the filling of voids (r²SCAN) predicts that monoclinic PSSe₂Zn (C2/m, No. 12) (element: Zn) has a zinc atoms accommodated per host formula unit of 1.